1. PtW in Pmma, on the lattice of TaPt: PBEsol phonon-limited resistivity at 300 K 23.9 μΩ cm